Simulation summary

r2SCAN+rVV10 gives a short-circuited W(110)/Hf0.5Zr0.5O2(001)/W(110) capacitor with a polar Pca2_1 film (8 cation planes thick, ordered alloy, bcc W strained to fit the film, abrupt single-domain model, polarization counted from cubic fluorite, with 1 O removed for each outermost cation at its top interface, polarized away from the top interface, at the interface that the polarization points away from) (remark: not checked against measurements) an areal density of contacts from the film's Hf to the electrode's W of 16.4 per nm², a shortest length of contacts from the film's Hf to the electrode's W of 2.76 Å, a mean length of contacts from the film's Hf to the electrode's W of 3.39 Å, an areal density of contacts from the film's Zr to the electrode's W of 15.1 per nm², a shortest length of contacts from the film's Zr to the electrode's W of 2.79 Å and a mean length of contacts from the film's Zr to the electrode's W of 3.34 Å.